formula, case, functional, remark, "difference of the Hf 4f binding energy from that of gaseous HfF4 (the solid's counted from the Fermi level, and the gas's from the vacuum level) [eV]"
TiN(111)/a-HfO2/TiN(111) stack with 5.2 extra O atoms per nm², Hf atom (bonded to 6 O at 2.08 to 2.22 Å; 2.9 Å into the amorphous HfO2 from the electrode's outer plane) in a stack, LAK ΔSCF on r²SCAN geometries, "atoms' shifts narrowly missed their lab check; one small model of the interface; the stack has a lower, rebuilt form; a final state screened by an electron from the metal, up to 1 eV under the poorly screened one; the oxide's binding energies are probably too high", -8.07